Computed values

Calculations on tetrakis(dimethylamido)hafnium adsorbed on a full inhibitor layer of (dimethylamino)trimethylsilane (bound by SiMe3(NMe2) → SiC5H14N* + ½ H2; 2.0 per nm²), less one molecule per cell, on clean Co(0001) (1.47 nm² cell) with r²SCAN+rVV10 yield a minimum H(molecule)–Co(surface) distance of 2.18 angstrom, a Δz of the precursor's Hf from the undisturbed layer's top heavy atom, positive above it of 0.0 angstrom and a Q_Bader(adsorbate) of -0.04 e.